DFT results

Q: What does DFT-PBE give for hexagonal BaVSe3 (+1% biaxial strain parallel to (0001)) (remark: doubtful: the k-mesh, or the interpolation on it, may be too coarse)?
A: The net spin moment is 0.16 μB/atom.

Q: What does DFT (r2SCAN) give for rhombohedral Ba2VTeO6 (R-3m, #166)?
A: The net spin moment is 0.00 μB/atom.